Crystal	System	Method	Shortest C–Si bond length at the defect (64-site supercell, single k-point) [Å]
diamond cubic elemental silicon	nearest-neighbor Cᵢ–Ge_Si pair, q = +1, point group Cs	HSE06 at r2SCAN's lattice	1.765